{"compound": "Y2FeCoSi4", "space_group": "No. 38", "method": "r²SCAN", "formation enthalpy [eV/atom]": -0.64}
{"compound": "Be2Br3Cl", "space_group": "No. 8", "method": "r2SCAN+rVV10", "electric field gradient V_zz at Be [×10²¹ V/m²]": -0.038, "beryllium electric field gradient (EFG) asymmetry parameter": 0.19, "size of the Be NMR quadrupolar coupling C_Q [MHz]": 0.048, "max. NQR freq. (Be) [MHz]": 0.024, "electric field gradient V_zz at Cl [×10²¹ V/m²]": -10.4, "chlorine electric field gradient (EFG) asymmetry parameter": 0.10}
{"compound": "Sc3AuGa5", "space_group": "No. 189", "method": "r²SCAN", "unscreened Drude plasma frequency ħω_p [eV]": 2.88, "lowest principal unscreened plasma frequency [eV]": 2.82, "lowest plasmon energy ħω_pl [eV]": 14.67, "absorptance averaged over the solar spectrum in the opaque limit [%]": 46, "visible light transmission (VLT) through a 10 nm film [%]": 16, "energy width ΔE of the hyperbolic window [eV]": 0.00}
{"compound": "La6SiSb2Te3", "space_group": "No. 12", "method": "r2SCAN+rVV10", "Te 5p projected DOS at the Fermi level (states/eV per Te atom)": 0.061}
{"compound": "Zr4AlGeC2", "space_group": "No. 187", "method": "r²SCAN", "Zr 4d projected DOS at the Fermi level (states/eV per Zr atom)": 0.54, "Al 3p projected DOS at the Fermi level (states/eV per Al atom)": 0.18, "Ge 4s projected DOS at the Fermi level (states/eV per Ge atom)": 0.016, "Ge 4p projected DOS at the Fermi level (states/eV per Ge atom)": 0.26, "C 2p projected DOS at the Fermi level (states/eV per C atom)": 0.044}
{"compound": "Ni4Rh5", "space_group": "No. 139", "method": "r²SCAN", "μ_0M [T]": 0.79, "spin polarization ratio at the Fermi level [%]": -9}
{"compound": "YNi2Ga3", "space_group": "P6/mmm", "method": "r²SCAN", "elastic constant C11 [GPa]": 209, "elastic constant C12 [GPa]": 71.6, "elastic constant C13 [GPa]": 82.1, "elastic constant C33 [GPa]": 258, "elastic constant C44 [GPa]": 82.1}
{"compound": "Y2RuIrGe2", "space_group": "No. 26", "method": "r²SCAN", "shear modulus μ [GPa]": 62.1, "tensile modulus [GPa]": 162, "Poisson's ratio": 0.30, "D_calc [g/cm^3]": 9.14, "bulk modulus of elasticity [GPa]": 137, "universal elastic anisotropy (A_U)": 0.62}